Simulation summary

formula  symmetry  system  theory  remark  result
amorphous phase of Hf2Si2O5N2  -  reaction Hf-N + NH3 → Hf-NH2 + H-N of one molecule with one Hf-N bond, at one 2.01 Å bond picked for a low transition state and for a low product, with the attacked Hf bonded to 4 O and 2 N, and the leaving N to 2 Si and 1 Hf at angles of 121° and 138° to the bond  transition-state theory on r²SCAN+rVV10  not checked against measurements; a learned potential made the glass; other bonds change too; the search is unsure in glasses with a metal; includes the molecule's move from another atom, where it may react more easily; rough, as the saddle's unstable mode wasn't resolved; the attacked bond doesn't fully break; a higher saddle may lie on the way; no tunnelling or back reaction  log10(k/s⁻¹) at 400 °C, with the molecule already next to the bond 4.3; log10(k/s⁻¹) at 900 °C, with the molecule already next to the bond 7.8
the aqueous cleavage of the Si-N bond of Si(NHSiH3)(NH2)2-NH2 (a cluster model of silicon nitride) by water (helped by H3PO4)  -  3 further explicit waters, etchant at 1 mol/L, associative path  LC-ωPBE-D3(BJ)/SMD//B3LYP-D4  this method missed its lab check; ωB97M-V's Si-N barriers are far below those from measured etch rates  Gibbs free energy barrier at 25 °C (largest rise from the reactants or any preceding minimum) 33.5 kJ mol⁻¹; log10 of the reaction rate per bond in 1/s from the Eyring equation at 25 °C with 1 M etchant 6.9
bis(1-dimethylamino-2-propoxo)copper adsorbed on hydroxylated α-Al2O3(0001), with 15.3 bridging OH per nm²  -  coverage 0.73 per nm², intact  RPBE-D3//r²SCAN+rVV10  not checked against measurements  adsorption energy E_ads (negative = exothermic) -1.55 eV
F at the Σ11 (113)[1-10] symmetric tilt grain boundary in fcc Cu  -  one solute atom per 0.85 nm²  r²SCAN  not checked against measurements  free-surface segregation energy, ΔE_seg^FS, relative to substitutional solute in bulk Cu, with the solute where cleavage leaves it (negative = segregation favored) -2.08 eV
4-atom W cluster on TiN(111) terminated by a complete O layer at the positions of the next N layer  -  lowest form found, unreacted with the surface  RPBE  the same calculation in r2SCAN+rVV10 missed its lab check; an idealized termination  per-atom dissociation energy of the supported cluster into isolated adatoms 1.00 eV; per-atom energy with the bulk metal as zero 3.13 eV; E_b = (E_slab + n E_atom − E_cluster/slab)/n 4.53 eV
amorphous InGaZnO_x (In/Ga/Zn molar ratio 5/1/6)  -  O atom (neighbours Ga at 1.87 Å (which has 4 O), Zn at 2.01 Å (4 O), In at 2.09 Å (5 O); 2.37 Å from the defect) at an O vacancy (charge +2; the missing O was bonded to 2 In and 1 Zn; nearest metals Zn at 2.1 Å, In at 2.4 Å, In at 2.4 Å, Zn at 3.0 Å and In at 3.3 Å)  r²SCAN with half a core hole  such values missed their lab check; a learned potential made the glass; includes a lasting rearrangement of the glass  defect-induced shift of the same atom's O K-edge onset -0.62 eV; shift in the center of gravity of the O K-edge absorption relative to the same atom without the defect -0.27 eV
single Ru adatom on the Mo_0.75Pd_0.25 top layer of Mo(110)  -  -  r²SCAN+rVV10  not checked against measurements; the added element's arrangement is assumed  E_d (hopping, easiest direction) 1.249 eV; activation energy for adatom exchange with a surface atom 0.924 eV
a-SiO2 (4.1 OH/nm²)  -  reaction O-H* + Ru(tmm)(CO)3 → O-Ru(CO)3(tmm·H)* (Ru(tmm)(CO)3 = tricarbonyl(trimethylenemethane)ruthenium) at a full inhibitor layer of (dimethylamino)trimethylsilane (bound by SiMe3(NMe2) + H* → SiC3H9* + C2H7N; 2.8 per nm²), less one molecule per cell,, 1.45 nm² cell, gas at 10 Pa  transition-state theory on optB88-vdW//r²SCAN+rVV10  not checked against measurements; one patch of a glass that a learned potential made; the slab has a lower form; with estimated vibrations  E_a(from adsorbed state, 250 °C) in the Arrhenius rate law 1.57 eV; log k (base 10, k in s⁻¹) for the surface reaction from the adsorbed state at 250 °C -3.2; log10 of the backward rate constant (s⁻¹) at 250 °C 2.1; log10 of the forward turnover frequency in s⁻¹ at 250 °C, neglecting the reverse reaction -9.5
wurtzite gallium nitride  P63mc  defect pair of interstitial F and a Li-for-Ga substitution (F(i)–Li(Ga)), in its lowest form at each charge  HSE  not checked against measurements  thermodynamic transition level ε(-1/-2) relative to the valence band maximum at a hydrostatic volumetric strain of -1.5% 2.185 eV; thermodynamic transition level ε(-1/-2) relative to the valence band maximum at a hydrostatic volumetric strain of +1.5% 2.133 eV; ε(-1/-2) − E_VBM at -2% biaxial (001) strain 2.256 eV; ε(-1/-2) − E_VBM at +2% biaxial (001) strain 1.918 eV; CTL (-1/-2) from the valence band edge at -1% strain, [100] uniaxial loading, most favourable orientation 2.142 eV; CTL (-1/-2) from the valence band edge at +1% strain, [100] uniaxial loading, most favourable orientation 2.098 eV
tetragonal hafnium oxide  -  interstitial Ti (Ti(i)), with the pure elements as reservoirs  r²SCAN with HSE06 band edges  a lower state may be missing; not checked against measurements  formation energy for E_F in the middle of the band gap -0.15 eV; equilibrium charge state for a mid-gap Fermi level 4 e
one Fe atom on an unsupported 1H-MoS2 monolayer in which a single Mo is replaced with Nb  -  at the transition state for passing through  r²SCAN+rVV10  the path crosses beside the opening  distance from the sheet's mid-plane 0.64 Å; net Bader charge of Fe 0.63 e; Fe magnetic moment (Hirshfeld) 2.35 μB; total magnetic moment 3 μB; shortest Fe-S distance 2.19 Å; shortest Fe-Mo distance 2.27 Å
isolated neutral N–Ge atom pair  -  lowest electronic state found, the interaction energy over the bare nuclei's repulsion  scalar-relativistic r²SCAN  not checked against measurements  screening function φ(0.4 Å) 0.110; screening function φ(0.45 Å) 0.0874; screening function φ(0.5 Å) 0.0700; screening function φ(0.6 Å) 0.0466; screening function φ(0.7 Å) 0.0321; screening function φ(0.8 Å) 0.0224